Simulation summary

Compound & System & Functional & Ionisation energy [eV] \\
\hline
LiAlBr4 & sheet, on the lattice of LiAlCl4 & r2SCAN+rVV10 & 6.70 \\